Computed values

IrCu4Ag2 (Imm2)
functional: r2SCAN
D_calc: 11.51 g/cc
average nearest-neighbor distance: 2.571 Å
lattice constant a: 2.654 Å
b: 3.742 Å
unit-cell parameter c: 19.24 Å
mean distance between the iridium site and the 12 closest atoms: 2.714 Å

HgPb2O2Cl2 (C2/m), +2.4% biaxial (010) strain at constant perpendicular cell length
functional: HSE06
theoretical minimum direct energy gap: 3.685 eV
50th-percentile optical transition energy: 7.377 eV

Cu3Na2RbP2 (R-3m)
functional: DD-r²SCANH
theoretical band-gap energy: 1.19 eV

Ti3GeN2 (P63/mmc)
functional: PBEsol
near-Fermi-level density of states (DOS, window half-width ≈ 0.4 eV): 0.450 states/eV per atom

NbSe2 (P63/mmc)
functional: LDA
near-Fermi-level density of states (DOS, window half-width ≈ 0.4 eV): 0.621 states/eV per atom

GaBi (gallium bismide) (Pm-3m)
functional: LDA
near-Fermi-level density of states (DOS, window half-width ≈ 0.2 eV): 0.529 states/eV per atom
⟨vF⟩: 12.45 10⁵ m/s

TiNiCuAl (P-3m1)
functional: RPA@r²SCAN
E_f: -0.40 eV/atom

InAl2As3 (Cmc2_1), uniaxial [001] strain of +1.5%
functional: HSE06
lattice constant a: 12.27 Å
b: 7.088 Å
unit-cell parameter c: 6.842 Å
D_calc: 4.393 g/cc
average nearest-neighbor distance: 2.490 Å
d_min(In–first shell): 2.641 Å

Ni6Pd2Pt (C2/m)
functional: AM05
net magnetization: 0.57 μ_B/atom

FeZr2N (P6_3/mmc)
functional: PBEsol
net magnetization: 0.20 μ_B/atom

TiSeS4 (P2/m), (100) biaxial strain, ε = -1.2%
functional: r2SCAN
theoretical minimum direct energy gap: 0.751 eV

AgRh7 (Fm-3m), (001) biaxial strain, ε = -1.2%
functional: vdW-DF3-opt2
average volume per atom: 14.0 Å^3/atom

InHgAs (C2/m), uniaxial [001] strain of +2.4%
functional: PBEsol
first-shell As bond distance (max.): 3.289 Å
mean transverse normal strain: -0.858 %

Al10Cu2Au3Pt (Amm2)
functional: PBEsol
E_f: -0.22 eV/atom

Ag2Rh3 (R-3m)
functional: PBEsol
near-Fermi-level density of states (DOS, window half-width ≈ 0.2 eV): 1.128 states/eV per atom

TiCr2HfN2 (Pm)
functional: SevenNet-l3i5 (machine-learned potential)
Hill shear modulus: 57.32 GPa
aggregate Young's modulus Y (VRH): 155.2 GPa
νH: 0.354
speed of sound (longitudinal, polycrystalline): 5.440 km s⁻¹
polycrystalline transverse sound velocity: 2.588 km s⁻¹
elastic-constant Debye temperature TD: 383.0 K

Fe2Sr3O4Br2 (I4/mmm)
functional: HSEsol
average volume per atom: 17.0 Å^3/atom

CdInGaGeN4 (I-4), -2% uniaxial strain along [100]
functional: HSE06
theoretical band-gap energy: 1.84 eV

Bi6O8S (R-3)
functional: SevenNet-l3i5 (machine-learned potential)
lowest zone-center optical phonon frequency (negative if imaginary): 11.42 cm^-1

Sn3As2Se3Te3 (C2/m), on the lattice of Sn3Sb2Se3Te3
functional: r2SCAN
average nearest-neighbor distance: 2.789 Å
mean distance between the arsenic site and the 6 closest atoms: 2.974 Å

Bi3In3Pd (I4mm)
functional: LDA
remark: doubtful
near-Fermi-level density of states (DOS, window half-width ≈ 0.2 eV): 0.463 states/eV per atom

AlGa4BAs6 (P3m1), (11-20) biaxial strain, ε = +1%
functional: SevenNet-0 (machine-learned potential)
energy difference ΔE with respect to the unstrained lattice: 1.537 meV per atom
mean in-plane stress σ∥ (positive = tensile): 1.107 GPa

Ti3Pd3GeSi2 (Imm2)
functional: r2SCAN
strong-absorption onset (α = 10 μm⁻¹): 1.651 eV
optical reflectance for 589 nm light: 61.50 %
refractive index at 589 nm: 5.727
optical extinction coefficient at a wavelength of 589 nm: 3.774
refractive index at 193 nm: 1.651
optical extinction coefficient at a wavelength of 193 nm: 2.810

HfS3 (hafnium trisulphide) (Cmcm), +2% biaxial (010) strain at constant perpendicular cell length
functional: HSE06+D3
theoretical band-gap energy: 1.91 eV
experimental value: unstrained HfS3 (ZrSe3 type, P21/m): optical gap = 2.8 eV (optical absorption)

Cu6CoNb2Ti (P4mm)
functional: PET-OMat-S (machine-learned potential)
remark: without LO-TO splitting
maximum zone-center phonon frequency (no LO-TO splitting): 269 cm^-1

Fe2ScYCGe2 (Cm)
functional: PBEsol+DMFT
theoretical band-gap energy: 0.00 eV

Ca2Ti2S3O3 (Fmm2)
functional: HSE06
average electron effective mass: 0.50 m₀

In6Al2P3As5 (R3m)
functional: PBEsol
E_f: -0.25 eV/atom

PtRh5 (P-62m)
functional: r²SCAN+SOC
average volume per atom: 14.0 Å^3/atom

wolframite-type InVO4 (P2/c)
functional: mBJ
directionally averaged hole effective mass (harmonic mean): 1.602 m₀

NbSbTe (P4/nmm)
functional: PET-OMat-S (machine-learned potential)
average volume per atom: 24.2 Å^3/atom

AlGaCu2Se4 (Aem2), (001) biaxial strain, ε = +2.4%
functional: PET-OMat-S (machine-learned potential)
energy difference ΔE with respect to the unstrained lattice: 5.013 meV per atom
mean in-plane stress σ∥ (positive = tensile): 1.466 GPa